Simulation summary

surface obtained by adding 5.1 HCl units per nm² to clean Si(100) with p(2×2) dimer buckling, recoil ejection of SiHCl from the surface, 6.046 eV of recoil energy imparted along the outward normal to the entire SiHCl moiety, attached via 2 Si–Si bonds with its Si lying 1.93 Å beneath the topmost atom, 1.18 nm² simulation cell, 0 K, single run; r2SCAN molecular dynamics; instantaneous restoring force experienced by the SiHCl moiety at time 291.97 fs 0.10 eV/Å